According to GGA-PBEsol, orthorhombic Ca2Mg2CuSe5 (calcium magnesium copper selenide) (Imm2, orthorhombic) has a formation energy of -1.22 eV/atom.
According to PET-OMat-S (machine-learned potential), tetragonal Mn3Ni2 intermetallic (P4/mmm, tetragonal) has a formation energy of -0.03 eV/atom.
According to PET-OMat-S (machine-learned potential), Rb3KZn2Pb2 (Pm) has a formation energy of -0.12 eV/atom.
According to r²SCAN+D3(BJ), a sheet of Bi3SbS2Te4 (Pm) (1 layer) has a formation energy of -0.22 eV/atom.
At the HSE06 hybrid DFT level, trigonal CaSnTeO6 (P312, trigonal) shows a formation energy of -1.79 eV/atom.
At the DFT-LDA level, YTiGe (I4/mmm) (remark: doubtful: it includes the strain energy of another functional's geometry) shows a formation energy of -0.70 eV/atom.
At the r2SCAN meta-GGA level, rhombohedral ScGaN2 (scandium gallium nitride) (R-3m, rhombohedral) shows a formation energy of -1.18 eV/atom.
According to TM, tetragonal Cd2OTe (I-42d, tetragonal) (remark: doubtful: it includes the strain energy of another functional's geometry) has a formation energy of -0.63 eV/atom.
At the r²SCAN+D3(BJ) level, monoclinic Bi2Sb2STe5 (P2/m, monoclinic) shows a formation energy of -0.22 eV/atom.
At the TM level, cubic Bi4Si3O12 (I-43d, cubic) (remark: doubtful: it includes the strain energy of another functional's geometry) shows a formation energy of -2.12 eV/atom.
At the DFT-LDA level, monoclinic Rb2TcCl2I4 (C2/m, monoclinic) (remark: doubtful: it includes the strain energy of another functional's geometry) shows a formation energy of -1.30 eV/atom.
At the rVV10 level, monoclinic HfPt3Se8 (hafnium platinum selenide) (C2/m, monoclinic) shows a formation energy of -0.54 eV/atom.
According to GGA-PBEsol, orthorhombic Zr3TiW2Si4 (zirconium titanium tungsten silicide) (Amm2, orthorhombic) has a formation energy of -0.77 eV/atom.
At the HSE06 hybrid DFT level, cubic MnRuCoGa intermetallic (F-43m, cubic) (remark: doubtful: it includes the strain energy of another functional's geometry) shows a formation energy of -0.19 eV/atom.
At the MACE-MPA-0 (machine-learned potential) level, hexagonal ZrNi2Si (zirconium nickel silicide) (P6_3/mmc, hexagonal) shows a formation energy of -0.76 eV/atom.
At the r²SCAN+rVV10 level, tetragonal Cs2OsO2Cl4 (I4/mmm, tetragonal) shows a formation energy of -1.58 eV/atom.
According to SG4, a sheet of rhombohedral Po2Bi2S (R-3m, rhombohedral) (layer number N = 1) (remark: doubtful: it includes the strain energy of another functional's geometry) has a formation energy of -0.17 eV/atom.
At the PET-OMAD-S+D3(BJ) (machine-learned potential) level, cubic RhPSe (P2_13, cubic) shows a formation energy of -0.74 eV/atom.
According to r2SCAN meta-GGA, Hf4V3Fe3W2 (R-3m) has a formation energy of -0.09 eV/atom.
According to r2SCAN meta-GGA, triclinic Sn6Te3SeS4 (P1, triclinic) (remark: doubtful: it includes the strain energy of another functional's geometry) has a formation energy of -0.32 eV/atom.
According to GGA-PBEsol, monoclinic SrCuMnTe3 (strontium copper manganese telluride) (P2_1/m, monoclinic) has a formation energy of -0.57 eV/atom.
According to r2SCAN meta-GGA, CuAgTlAlS4 (I-4) has a formation energy of -0.61 eV/atom.
According to MS-B86bl, InGa2N2As (Imm2) (remark: doubtful: it includes the strain energy of another functional's geometry) has a formation energy of 0.04 eV/atom.
According to r2SCAN meta-GGA, trigonal Co3Ni2Cu5 intermetallic (P3m1, trigonal) has a formation energy of 0.04 eV/atom.